First-principles data

Within ωB97M-V/SMD//B3LYP-D4, the aqueous cleavage of the Ti-O bond of Ti(OH)3-OTi(OH)3 (a cluster model of TiO2) by HF2⁻ (1 further explicit water, etchant at 1 mol/L, a path on which the metal first binds the new group) (remark: this method missed its lab check; includes the metal's uptake of water; the metal may hold too few waters; with so few waters the separated reactants lie too high, so the etchant seems too reactive; forms with a further bridge, which can be much lower, were left out) is found to have a ΔE_elec of the product complex vs. separated reactants of -112.8 kJ mol⁻¹.
Within ωB97M-V/SMD//B3LYP-D4, the rupture of the Si–N linkage of SiF3–N(SiH3)2 (a molecular model of silicon nitride) on reaction with the F⁻ ion in water (2 added explicit waters, c(etchant) = 1 mol/L, along the associative path) (remark: this method missed its lab check) is found to have a ΔE_elec of the product complex vs. separated reactants of -132.4 kJ mol⁻¹.
the OH⁻-induced splitting of the Si–N bond of the water-solvated silicon nitride cluster Si(OH)3-NHSiH3 (2 added explicit waters, c(etchant) = 1 mol/L, along the associative path) was studied in ωB97M-V/SMD//B3LYP-D4 (remark: this method missed its lab check), where its ΔE_elec of the product complex vs. separated reactants equals -107.1 kJ mol⁻¹.
Within ωB97M-V/SMD//B3LYP-D4, HF2⁻-mediated Ga–O bond scission in the Ga2O3 model cluster GaCl2(H2O)-OGa(OH)2(H2O) in water (3 additional explicit H₂O, etchant at 1 mol L⁻¹, path starting with binding of the new group at the metal center) (remark: this method missed its lab check; includes the metal's uptake of water; the metal may hold too few waters; forms with a further bridge, which can be much lower, were left out) is found to have a ΔE_elec of the product complex vs. separated reactants of -96.5 kJ mol⁻¹.
Within ωB97M-V/SMD//B3LYP-D4, the hydrolysis of the Si-Si bond in Si(OH)3-SiH2F (a cluster model of silicon) in aqueous solution (associative mechanism, in pure water, 3 extra water molecules treated explicitly) (remark: this method missed its lab check) is found to have a ΔE_elec of the product complex vs. separated reactants of -156.4 kJ mol⁻¹.
aqueous Hf–N bond cleavage by H2O2 (O–O bond intact) in the HfF3-NH2 cluster model of an oxidized hafnium nitride surface (3 additional explicit H₂O, etchant at 1 mol L⁻¹, path starting with binding of the new group at the metal center) was studied in ωB97M-V/SMD//B3LYP-D4 (remark: this method missed its lab check; includes the metal's uptake of water; the metal may hold too few waters), where its ΔE_elec of the product complex vs. separated reactants equals -237.6 kJ mol⁻¹.
Within ωB97M-V/SMD//B3LYP-D4, the OH⁻-induced splitting of the Si–N bond of the water-solvated silicon nitride cluster Si(NH2)3-NH2 (cluster-continuum, 1 added explicit waters, etchant at 1 M, addition–elimination via an adduct) (remark: this method missed its lab check; with so few waters the separated reactants lie too high, so the etchant seems too reactive) is found to have a ΔE_elec of the product complex vs. separated reactants of -89.9 kJ mol⁻¹.
Within ωB97M-V/SMD//B3LYP-D4, the aqueous cleavage of the Si-O bond of Si(OH)2F-OH by H2F3⁻ (3 further explicit waters, etchant at 1 mol/L, associative path) (remark: this method missed its lab check) is found to have a ΔE_elec of the product complex vs. separated reactants of -93.9 kJ mol⁻¹.
the oxidative attack of H2O2 on the Si–Si bond of SiF3–SiH2F (a cluster representing silicon) in water (with 3 extra water molecules treated explicitly, 1 mol L⁻¹ etchant, oxidation via a multistep mechanism) was studied in ωB97M-V/SMD//B3LYP-D4 (remark: this method missed its lab check), where its ΔE_elec of the product complex vs. separated reactants equals -639.0 kJ mol⁻¹.